Computed values

Formula; Case; Method; Remark; Result
clean, distorted cubic TaN(100) surface; "surface Ta atom (bonded to 5 N, and to Si of the adsorbate; 0.5 Å below the adsorbate-free surface's top heavy atom) beside intact adsorbed SiF4, θ = 0.65 nm⁻²"; PBEsol ΔSCF on r²SCAN+rVV10 geometries; "its lab check passed, but had no case like this; the thin slab distorts; the surface is metastable, as it has a lower form; partly dissociated, with a bond stretched by over 18%; the slab is probably too thin, so it may be 0.4 eV off"; core-level Ta 4f7/2 binding-energy shift (relative to the substrate's own line) -0.33 eV
hydroxylated monoclinic HfO2 (001) facet with 7.6 μ-OH groups per nm²; "Ta atom (in C12H29N3Ta; bonded to 3 N, and to 3 O of the surface) of the adsorbed product of the step O-H* + Ta(NtBu)(NEt2)3 → O-Ta(NtBu)(NEt2)2* + HNEt2, θ = 0.95 nm⁻²"; PBEsol ΔSCF on r²SCAN+rVV10 geometries; "not checked against measurements; the product may have lower forms; less sure for a transition metal in a compound"; core-level Ta 4f7/2 binding-energy shift (relative to Ta bonded to 4 N in gaseous Ta(NtBu)(NEt2)3) 0.41 eV